Q: What does WC give for W3N (P6322)?
A: The calculated band gap is 0.00 eV.

Q: What does HSE give for Lu2SnTe (I-42d) (on the lattice of In2SnTe)?
A: The calculated band gap is 0.67 eV.